First-principles data

Within SevenNet-l3i5 (machine-learned potential), monoclinic Pt$_2$Ni$_2$Ti (space group C2/m, No. 12) is found to have a formation energy of -0.6 eV/atom.
rhombohedral ZnMg$_3$STe$_3$ (space group R3m, No. 160) was studied in DFT-PBEsol, where its formation energy equals -0.8 eV/atom.
Within DFT-PBEsol, rhombohedral Y$_2$OSeF$_2$ (space group R$\bar{3}$m, No. 166) (remark: without LO-TO splitting) is found to have a highest zone-center phonon of 541 cm-1.
Within PBEsol+DMFT, monoclinic VMg$_3$O$_4$ (space group P2/c, No. 13) is found to have a largest lasting moment of a d shell in the paramagnet of 2.908 μB and a largest instantaneous moment of a d shell of 2.983 μB.
Si3As4 (space group Fd-3m) was studied in MS1, where its volume equals 20 Å³/atom.
3R-TaSe2 (space group R3m) was studied in vdW-DF-cx (remark: without LO-TO splitting), where its highest zone-center phonon equals 250 cm-1.
Within rVV10, tetragonal SnAg$_2$MgS$_4$ (space group P$\bar{4}$2m, No. 111) ((001) in-plane biaxial strain of -1%) is found to have a theoretical band gap of 0.3 eV.
orthorhombic Rh$_2$Ir$_2$RuCuW$_2$ (space group C222, No. 21) was studied in MS2 (remark: doubtful: it includes the strain energy of another functional's geometry), where its formation energy equals -0.2 eV/atom.